half-Heusler FeTiTe by r2SCAN meta-GGA -> energy separation between the two highest valence bands 0.00 eV
C₁₈H₁₅N₃O₄ (P1̄, triclinic) by r²SCAN+rVV10 -> energy separation between the two highest valence bands 0.03 eV
LaY(PO4)2 (P-3m1) by r2SCAN meta-GGA -> energy separation between the two highest valence bands 0.04 eV
RbScCr₂O₈ (P3̄m1, trigonal) by r2SCAN meta-GGA -> energy separation between the two highest valence bands 0.08 eV